According to HSE06-D3(BJ) on r²SCAN+rVV10 geometries, a bilayer of WSiGeN4 (N-Ge-N-W-N-Si-N from the bottom) on MoSi2N4 midway between AbBcBbA BcCaCcB and AbBcBbA CaAbAaC stacking (site letters run upward, cations lowercase and anions uppercase, layers constrained to equal in-plane lattice constants) (remark: not checked against measurements; sensitive to the layer spacing, which this method didn't relax) has an energy difference from the AbBcBbA BcCaCcB stacking of 21.63 meV per unit cell.
At the optB86b-vdW level, a bilayer of MoSiGeN4 (N-Si-N-Mo-N-Ge-N from the bottom) on MoSiGeN4 (N-Ge-N-Mo-N-Si-N from the bottom) midway between AbBcBbA BcCaCcB and AbBcBbA CaAbAaC stacking (stacking written from the bottom layer up, anion sites capitalized) (remark: not checked against measurements) shows an energy difference from the AbBcBbA BcCaCcB stacking of 13.39 meV per unit cell and an interlayer separation measured between the facing planes of atoms of 3.071 Å.
At the r²SCAN+rVV10 level, a bilayer of WSiGeN4 (N-Si-N-W-N-Ge-N from the bottom) on WSi2N4 with its upper layer shifted 5/6 of the cell's long diagonal from AbBcBbA AbBcBbA stacking (sites lettered from the bottom, anions in capitals, strained to a common lattice, AbBcBbA BcCaCcB is at 1/3) (remark: not checked against measurements) shows an energy difference from the AbBcBbA BcCaCcB stacking of 40.42 meV per unit cell, an interlayer separation measured between the facing planes of atoms of 3.271 Å and a ΔV (top vacuum − bottom vacuum) of -581.8 mV.
According to HSE06-D3(BJ) on r²SCAN+rVV10 geometries, parallel bilayer WSi2N4 at the midpoint between the AbBcBbA BcCaCcB and AbBcBbA CaAbAaC stackings (biaxially strained by +2%, stacking written from the bottom layer up, anion sites capitalized) (remark: not checked against measurements; sensitive to the layer spacing, which this method didn't relax) has an energy difference from the AbBcBbA BcCaCcB stacking of 20.61 meV per unit cell.